Simulation summary

optB88-vdW//rev-vdW-DF2 gives the reaction MoH2(EtCp)2* → MoH2(EtCp)* + (EtCp)* on Mo(110) precovered with 9.1 O per nm² (simulation cell of 1.75 nm² in the surface plane) (remark: the same calculation in rev-vdW-DF2 missed its lab check on clean surfaces' barriers; an adsorbate's ring lies on the surface, and has nearly left its metal) an activation barrier relative to the adsorbed reactant of 0.17 eV.
rev-vdW-DF2 predicts that N<sub>2</sub>H<sub>4</sub>* → 2 NH<sub>2</sub>* on Cp-precovered Ir(211) (1.6 Cp/nm²) (simulation cell of 1.82 nm² in the surface plane) (remark: this method missed its lab check on clean surfaces' barriers) has an activation barrier relative to the adsorbed reactant of 0.19 eV and a reverse activation energy relative to the separately adsorbed products of 2.68 eV.
RPBE//rev-vdW-DF2 predicts that the loss of one I atom from adsorbed CH<sub>3</sub>CH<sub>2</sub>I to the Rh(111) surface, leaving C<sub>2</sub>H<sub>5</sub>* and I*, at a CH<sub>2</sub>CHCH<sub>2</sub> precoverage of 3.0 per nm² (simulation cell of 1.01 nm² in the surface plane) (remark: the reactant is unbound in this method, so this means little) has an activation barrier relative to the adsorbed reactant of 0.85 eV.
rev-vdW-DF2 gives *RuH(PF<sub>3</sub>)<sub>4</sub> → *Ru(PF<sub>3</sub>)<sub>4</sub> + *H over Ru(0001) (remark: this method missed its lab check; a bond is so stretched that an adsorbate may be little more than its pieces) an activation barrier relative to the adsorbed reactant of 0.06 eV.
optB88-vdW//rev-vdW-DF2 gives the reaction Si3H8* → SiH3SiH2* + SiH3* on Ni/Si-terminated NiSi(111) precovered with 1.9 (EtCp) per nm² (simulation cell of 1.54 nm² in the surface plane) (remark: the same calculation in rev-vdW-DF2 missed its lab check on clean surfaces' barriers; the barrier may be too high, as the path starts above the reactants' lowest state; the saddle has no imaginary mode on a rigid slab; an earlier saddle may be higher) an activation barrier relative to the adsorbed reactant of 0.69 eV, a reverse activation energy relative to the separately adsorbed products of 2.28 eV and an E<sub>TS</sub> relative to the gas-phase reactant of 0.06 eV.
r²SCAN+rVV10//rev-vdW-DF2 predicts that the reaction SiH2F2* → SiHF2* + H* on Si-terminated Mo5Si3(110) (remark: the same calculation in rev-vdW-DF2 missed its lab check; the barrier may be too low, as DFT didn't follow the whole path; it probably has a faster way to split) has an activation barrier relative to the adsorbed reactant of 0.05 eV and an E<sub>TS</sub> relative to the gas-phase reactant of -1.34 eV.
r²SCAN+rVV10//rev-vdW-DF2 predicts that the reaction HfH(cyclo[CCHCHCHCH])Cl* → HfH(cyclo[CCHCHCHCH])* + Cl* on Hf/N-terminated HfN(100) (remark: the same calculation in rev-vdW-DF2 missed its lab check) has an activation barrier relative to the adsorbed reactant of 0.99 eV.
optB88-vdW//rev-vdW-DF2 gives Al(CH<sub>3</sub>)<sub>2</sub>BrCl* splitting into Al(CH<sub>3</sub>)BrCl* and CH<sub>3</sub>* on the (110) facet of D0₂₃-ZrAl<sub>3</sub>, Al-terminated (remark: the same calculation in rev-vdW-DF2 missed its lab check) an activation barrier relative to the adsorbed reactant of 1.13 eV.
optB88-vdW//rev-vdW-DF2 predicts that the elementary step SiI<sub>3</sub>N(C(CH<sub>3</sub>)(NCH<sub>3</sub>))(CH<sub>3</sub>)* → SiI<sub>2</sub>N(C(CH<sub>3</sub>)(NCH<sub>3</sub>))(CH<sub>3</sub>)* + I* on CoSi<sub>2</sub>(110) with mixed Co/Si termination (remark: the same calculation in rev-vdW-DF2 missed its lab check; a lower, chelated state may have been missed; the saddle has no imaginary mode on a rigid slab; DFT didn't follow the whole path) has an activation barrier relative to the adsorbed reactant of 0.04 eV.
RPBE//rev-vdW-DF2 predicts that the reaction Al(CH3CH(CH2)CH3)2(hfac)* → Al(CH3CH(CH2)CH3)2* + hfac* on Al/Cu-terminated θ-CuAl2(101) (hfac: hexafluoroacetylacetonate) (remark: the surface itself rearranges; DFT didn't follow the whole path; the reactant is unbound in this method, so this means little) has an activation barrier relative to the adsorbed reactant of 0.64 eV.
rev-vdW-DF2 predicts that Al(C<sub>2</sub>H<sub>5</sub>)<sub>3</sub>_ad → Al(C<sub>2</sub>H<sub>5</sub>)<sub>2</sub>_ad + C<sub>2</sub>H<sub>5</sub>_ad on F-precovered RuAl(100) (Al-term., 11.2 F_ad/nm²) (simulation cell of 1.07 nm² in the surface plane) (remark: this method missed its lab check on clean surfaces' barriers; the layer rearranges into a higher form than its reference, and a lower one may exist; it may split as it lands) has an activation barrier relative to the adsorbed reactant of 0.08 eV.
r²SCAN+rVV10//rev-vdW-DF2 gives cleavage of hydrogen from surface-bound CH<sub>3</sub>CH(CH<sub>3</sub>)NCHCH, with CH<sub>3</sub>C(CH<sub>3</sub>)NCHCH and H both staying adsorbed, on NiAl(100) terminated by aluminum (remark: the same calculation in rev-vdW-DF2 missed its lab check) an activation barrier relative to the adsorbed reactant of 0.97 eV.
r²SCAN+rVV10//rev-vdW-DF2 predicts that CH<sub>3</sub>CCHCCH<sub>2</sub>* → CH<sub>2</sub>CCHCCH<sub>2</sub>* + H* on Al/Cu-terminated η2-CuAl(001) (axes b < c < a) (remark: the same calculation in rev-vdW-DF2 missed its lab check) has an activation barrier relative to the adsorbed reactant of 1.39 eV.
r²SCAN+rVV10//rev-vdW-DF2 predicts that the reaction AlHF2* → AlF2* + H* on Pt(111) (remark: the same calculation in rev-vdW-DF2 missed its lab check; the saddle is mainly another motion than the bond's breaking) has an activation barrier relative to the adsorbed reactant of 0.01 eV and an E<sub>TS</sub> relative to the gas-phase reactant of -1.25 eV.